Calculations on an O vacancy near the interface between monoclinic HfO2(001) and amorphous SiO2, HfO2 on top (in monoclinic HfO2, 3.4 Å from interface 1, at a 3-Hf coordinated site) with HSE06 (remark: one site in one model; this method missed its lab check) yield a transition level above valence band of monoclinic HfO2 (0/-2) of 5.31 eV, a transition level below conduction band of monoclinic HfO2 (0/-2) of 0.37 eV, a transition level above valence band of amorphous SiO2 (0/-2) of 5.87 eV and a transition level below conduction band of amorphous SiO2 (0/-2) of 1.61 eV.